DFT results

formula & system & theory & total dipole moment [D] \\
\hline
gaseous Hf(OMe)4(thf) & name: tetramethoxo(tetrahydrofuran)hafnium & ωB97M-V without VV10//ωB97X-D3(BJ) & 2.58 \\